Simulation summary

| Compound | Symmetry | System | Method | Calculated band gap [eV] |
|---|---|---|---|---|
| orthorhombic WMoO6 | No. 25 | - | PBE | 0.2 |
| trigonal MgZn3S3Te | No. 156 | -1.5% uniaxial strain along [11-20] | LAK | 1.0 |